MnFeIn2O6 (space group Pc) / r²SCAN / computed E_gap 0.44 eV